Calculated properties

monoclinic HfO2 (P21/c), N on O's site next to Ti on Hf's site, charge -1, on the O site with 4 Hf at 2.14 to 2.25 Å by r2SCAN meta-GGA → Bader effective charge of an individual Hf atom at a distance of 3.0 Å from the defect center 2.62 e, Bader effective charge of an individual O atom at a distance of 3.1 Å from the defect center -1.27 e, Bader effective charge of an individual O atom at a distance of 3.2 Å from the defect center -1.29 e, average net Bader charge of 2 oxygen atoms at a distance of 3.3 Å from the defect centre -1.29 e, Bader effective charge of an individual O atom at a distance of 3.4 Å from the defect center -1.35 e, Bader effective charge of an individual O atom at a distance of 3.6 Å from the defect center -1.36 e
ordered Hf$_{0.5}$Zr$_{0.5}$O$_2$ (Pc), pair made of a Sc-for-Hf substitution and a missing O atom, polar orthorhombic phase, Hf and Zr in alternate (001) planes, charge +1, on the O site with 2 Hf at 2.04 to 2.13 Å and 1 Zr at 2.17 Å, atom: Hf with 6 O at 2.00 to 2.23 Å, 2.4 Å from the defect by r2SCAN meta-GGA → ground-state partial charge on hafnium from Bader analysis 2.60 e, defect-induced change in the Bader charge on hafnium -0.06 e